DFT results

gaseous CuCl(PMe3) (name: chloro(trimethylphosphine)copper) was studied in ωB97M-V//ωB97X-D3(BJ) (remark: not checked against measurements; the ion is at best metastable; a dipole-bound anion wouldn't show in this basis), where its AEA equals -0.58 eV. Within PBE0-D3(BJ)//ωB97X-D3(BJ), gaseous AlMe2(O2CH) (name: (formato)dimethylaluminium) (remark: not checked against measurements; the ion is at best metastable) is found to have an AEA of -0.11 eV and a vertical detachment energy of the anion of 1.41 eV. gaseous GaMe2(OMe) (name: methoxodimethylgallium) was studied in PBE0-D3(BJ)//ωB97X-D3(BJ) (remark: not checked against measurements; the ion is at best metastable), where its AEA equals 0.03 eV and its vertical detachment energy of the anion equals 0.94 eV. Within PBE0-D3(BJ)//ωB97X-D3(BJ), gaseous GaMe2(iBu) (name: isobutyldimethylgallium) (remark: not checked against measurements; the ion is at best metastable) is found to have an AEA of -0.08 eV and a vertical detachment energy of the anion of 0.69 eV. Within ωB97M-V//ωB97X-D3(BJ), gaseous SbCl(SH) (name: chloro(sulfanyl)antimony) (remark: not checked against measurements) is found to have an AEA of 1.91 eV. gaseous InH3(NMe3) (name: trihydrido(trimethylamine)indium) was studied in ωB97M-V//ωB97X-D3(BJ) (remark: not checked against measurements; the ion is at best metastable; a dipole-bound anion wouldn't show in this basis), where its EA (adiabatic, anion made up of loosely associated fragments) equals -0.25 eV. Within CCSD(T)//ωB97X-D3(BJ), gaseous Ni(CO)4 (name: tetracarbonylnickel) (remark: not checked against measurements; the ion is at best metastable) is found to have an AEA of -0.13 eV and a vertical detachment energy of the anion of 0.67 eV. gaseous InMeF(dmp) (name: (3-dimethylaminopropyl)fluoro(methyl)indium) was studied in ωB97M-V//ωB97X-D3(BJ) (remark: not checked against measurements; the ion is at best metastable; a dipole-bound anion wouldn't show in this basis), where its adiabatic EA with rearrangement of the anion equals -0.14 eV. gaseous Nb(NH2)3 (name: triamidoniobium) was studied in ωB97M-V//ωB97X-D3(BJ) (remark: not checked against measurements; a ground state's spin is unsure), where its AEA equals 0.14 eV and its vertical detachment energy of the anion equals 0.69 eV. gaseous c-C4H2F6 (name: 1,1,2,2,3,3-hexafluorocyclobutane) was studied in r2SCAN-D4//ωB97X-D3(BJ) (remark: not checked against measurements; the ion is at best metastable), where its adiabatic EA with a considerably stretched optimized anion equals -0.03 eV and its vertical detachment energy of the anion (strongly elongated geometry) equals 2.62 eV. Within B2GP-PLYP-D3(BJ)//ωB97X-D3(BJ), gaseous MoOCl (name: chlorooxomolybdenum) (remark: not checked against measurements; a ground state's spin is unsure) is found to have an AEA of 1.45 eV and a vertical detachment energy of the anion of 1.47 eV. Within PBE0-D3(BJ)//ωB97X-D3(BJ), gaseous SnH2(NH2)2 (name: diamidodihydridotin) (remark: not checked against measurements; the ion is at best metastable) is found to have an AEA of -0.17 eV and a vertical detachment energy of the anion of 1.08 eV. Within ωB97M-V//ωB97X-D3(BJ), gaseous OsO4 (name: osmium tetroxide) (remark: not checked against measurements) is found to have an AEA of 2.46 eV. Within ωB97M-V//ωB97X-D3(BJ), gaseous Ru(dmpd)2 (name: bis(2,4-dimethylpentadienyl)ruthenium) (remark: not checked against measurements; the ion is at best metastable) is found to have an adiabatic EA with rearrangement of the anion of -0.25 eV and a VDE of the rearranged anion of 1.20 eV. Within ωB97M-V//ωB97X-D3(BJ), gaseous Ru(CO)2(py) (name: dicarbonyl(pyridine)ruthenium) (remark: not checked against measurements) is found to have an AEA of 0.96 eV. gaseous TiF3(OMe2) (name: (dimethyl ether)trifluorotitanium) was studied in ωB97M-V//ωB97X-D3(BJ) (remark: not checked against measurements; a ground state's spin is unsure), where its EA (adiabatic, anion made up of loosely associated fragments) equals 0.38 eV. Within B2GP-PLYP-D3(BJ)//ωB97X-D3(BJ), gaseous Ir(OH) (name: hydroxoiridium) (remark: not checked against measurements; a ground state's spin is unsure) is found to have an AEA of 1.24 eV. Within B2GP-PLYP-D3(BJ)//ωB97X-D3(BJ), gaseous SiH3(CF3) (name: (trifluoromethyl)silane) (remark: the ion is at best metastable) is found to have an AEA of -0.55 eV. Within PBE0-D3(BJ)//ωB97X-D3(BJ), gaseous SiMe(OEt) (name: ethoxo(methyl)silicon) (remark: not checked against measurements; more diffuse functions might bind the anion more; the ion is at best metastable) is found to have an AEA of 0.22 eV and a vertical detachment energy of the anion of 0.34 eV. gaseous GeMe3(OAc) (name: (acetato)trimethylgermane) was studied in PBE0-D3(BJ)//ωB97X-D3(BJ) (remark: not checked against measurements; the ion is at best metastable), where its EA (adiabatic, anion made up of loosely associated fragments) equals -0.67 eV and its VDE of the anionic complex of weakly interacting fragments equals 2.89 eV. gaseous SiEt2Cl2 (name: dichlorodiethylsilane) was studied in ωB97M-V//ωB97X-D3(BJ) (remark: the ion is at best metastable), where its AEA equals -0.13 eV. gaseous HfPhCl2 (name: dichloro(phenyl)hafnium) was studied in ωB97M-V//ωB97X-D3(BJ) (remark: not checked against measurements), where its AEA equals 1.08 eV. gaseous SnH(NH2)3 (name: triamidohydridotin) was studied in CCSD(T)//ωB97X-D3(BJ) (remark: not checked against measurements; the ion is at best metastable), where its AEA equals -0.11 eV and its vertical detachment energy of the anion equals 1.30 eV. Within CCSD(T)//ωB97X-D3(BJ), gaseous MoF (name: molybdenum monofluoride) (remark: not checked against measurements; a ground state's spin is unsure) is found to have an AEA of 0.94 eV and a vertical detachment energy of the anion of 0.96 eV. Within B2GP-PLYP-D3(BJ)//ωB97X-D3(BJ), gaseous InMe(AsH3) (name: (arsine)(methyl)indium) (remark: not checked against measurements; more diffuse functions might bind the anion more) is found to have an AEA of 0.10 eV and a vertical detachment energy of the anion of 0.19 eV. gaseous Si(nBu)Cl2 (name: butyldichlorosilicon) was studied in r2SCAN-D4//ωB97X-D3(BJ) (remark: this method's mean absolute error is over its lab check's limit), where its AEA equals 2.01 eV. Within B2GP-PLYP-D3(BJ)//ωB97X-D3(BJ), gaseous AlH2(nBu) (name: butyldihydridoaluminium) (remark: not checked against measurements) is found to have an AEA of 0.17 eV and a vertical detachment energy of the anion of 0.85 eV. Within r2SCAN-D4//ωB97X-D3(BJ), gaseous CH2Cl (name: chloromethyl radical) (remark: this method's mean absolute error is over its lab check's limit) is found to have an AEA of 0.45 eV. Within B2GP-PLYP-D3(BJ)//ωB97X-D3(BJ), gaseous Y(MeCp)3 (name: tris(methylcyclopentadienyl)yttrium) (remark: not checked against measurements; more diffuse functions might bind the anion more) is found to have an AEA of 0.25 eV and a vertical detachment energy of the anion of 0.24 eV. Within r2SCAN-D4//ωB97X-D3(BJ), gaseous CHF3 (name: trifluoromethane) (remark: not checked against measurements; the ion is at best metastable) is found to have an EA (adiabatic, anion made up of loosely associated fragments) of -0.75 eV and a VDE of the anionic complex of weakly interacting fragments of 3.13 eV. gaseous CuCl(CNMe) (name: chloro(methyl isocyanide)copper) was studied in r2SCAN-D4//ωB97X-D3(BJ) (remark: not checked against measurements), where its AEA equals 0.63 eV and its vertical detachment energy of the anion equals 1.31 eV. Within ωB97M-V//ωB97X-D3(BJ), gaseous Hf(SiMe3)(OMe)2 (name: dimethoxo(trimethylsilyl)hafnium) (remark: not checked against measurements) is found to have an AEA of 0.41 eV.